{"compound": "reaction Co(CH2CHCH2)(CO)3* → Co(CH2CHCH2)(CO)2* + CO* on Co/Si-terminated CoSi(100) precovered with 3.8 CO per nm²", "system": "1.56 nm² cell", "method": "rev-vdW-DF2", "remark": "the barrier may be too high, as the path starts above the reactants' lowest state; an earlier saddle may be higher", "transition-state Co–C bond length for the bond being broken [Å]": 2.87, "absolute value of the transition-state imaginary frequency, frozen slab [1/cm]": 118, "net adsorbate charge at the transition state from Bader analysis [e]": -0.27, "ΔZPE‡ (forward) [eV]": -0.02}
{"compound": "dissociation step *Co(CO)2(NO) → *Co(CO)(NO) + *CO on the (0001) facet of Co", "method": "rev-vdW-DF2", "transition-state Co–C bond length for the bond being broken [Å]": 2.25, "absolute value of the transition-state imaginary frequency, frozen slab [1/cm]": 72, "net adsorbate charge at the transition state from Bader analysis [e]": -1.41, "ΔZPE‡ (forward) [eV]": -0.09}